B3LYP-D4/C-PCM run on fifth intermediate in the aqueous cleavage of the Si-N bond of Si(NH2)2F-NHSiH3 (a cluster model of silicon nitride) by H3PO4, 6 further explicit waters, etchant at 1 mol/L, associative path; at this point: adduct finished: Si–N distance to the leaving group = 1.941 Å
HSE06 ΔSCF run on a-SiO₂-coated a-InGaZnO₄, O atom (bonded to 1 H at 0.98 Å, 1 Zn at 2.09 Å and 2 In at 2.23 to 2.26 Å; bonded to the added H; 2.5 Å into the amorphous InGaZnO4 from the interface) at a Ga vacancy with added H (charge -2; 2.9 Å into the amorphous InGaZnO4 from the interface) in a stack (remark: atoms' shifts narrowly missed their lab check; one small model of the interface; includes a wider rearrangement of the stack) finished: defect-induced shift in the O 1s binding energy of the same atom = 0.59 eV
r2SCAN+rVV10 run on Si-doped polar orthorhombic Hf₀.₅Zr₀.₅O₂ (Pca2₁) with Si on 6.25% of cation sites, Hf₁₅Zr₁₅Si₂O₆₄ SQS (one configuration), (111) film strained biaxially by -1%, collective polarization reversal with role reversal of polar and spacer layers (remark: not checked against measurements) finished: relative energy of the reversed state (initial state = 0, dopants not redistributed) = -0.7 meV per formula unit, spontaneous polarization P_s (half the switched charge along c) = 41.7 μC/cm², out-of-plane P_s = 24.7 μC/cm²
r2SCAN run on V_O–2F complex near the interface of a-HfO₂ on a-In₃GaZn₂O₈, 6.4 Å from interface 1 on the amorphous In₃GaZn₂O₈ side (remark: one site in one model; shallow levels aren't counted) finished: q for E_VBM ≤ E_F ≤ E_CBM in a-In₃GaZn₂O₈ = 0.00 e